r²SCAN+rVV10 and r²SCAN predicts that AgGaTeS (space group Cc) has a m_pol (holes) of 0.36 m0.
DFT (r2SCAN) predicts that the Mössbauer signal from 193Ir nuclei in monoclinic La₈CoRuIr₂ (space group P2/m) has an iridium quadrupole splitting Δ of -1.97 mm/s, a main component V_zz of the EFG tensor at Ir of -11.2 ×10²¹ V/m² and an asymmetry parameter of the electric field gradient at Ir of 0.96.
r²SCAN with HSE06 band edges gives carbon at the nitrogen position in rhombohedral barium hydride nitride (space group R-3m) a number of unpaired electrons in the +3 charge state of 2.
DFT (r2SCAN) predicts that monoclinic ThWO₄(TeO₃) (space group P2₁/c) has an rms displacement of Te along the a axis at 298 K of 0.088 angstrom, a Te rms displacement from equilibrium along b, ⟨u_b²⟩^(1/2), at 298 K of 0.073 angstrom, an rms thermal displacement of Te atoms parallel to c at 298 K of 0.066 angstrom, an rms displacement of O along the a axis at 298 K of 0.099 angstrom, an O rms displacement from equilibrium along b, ⟨u_b²⟩^(1/2), at 298 K of 0.096 angstrom and an rms thermal displacement of O atoms parallel to c at 298 K of 0.099 angstrom.
r²SCAN with spin–orbit coupling gives hexagonal Mn₄ZnSiC₂ (space group P-6m2) a magnetic anisotropy constant K of 0.12 MJ/m³ and a magneto-crystalline anisotropy energy E_MCA of 0.017 meV per magnetic atom.
r²SCAN+U+rVV10 gives Co3TeO8 (space group C2/m) a K_0 of 84 GPa.
DFT (r2SCAN) predicts that monoclinic RuIr₂Te₆ (space group C2/m) has a size of the Ir NMR quadrupolar coupling C_Q of 221 MHz and a highest NQR transition frequency for Ir of 118 MHz.
r²SCAN+U+rVV10 shifted to the HSE06 gap gives monoclinic CaFeCl₆ (space group C2/c) a b-axis refractive index at 589 nm of 2.08, an index of refraction at 589 nm along a principal axis tilted 23° from a of 2.00 and a n at 589 nm along the indicatrix axis 30° from the crystallographic c axis of 4.15.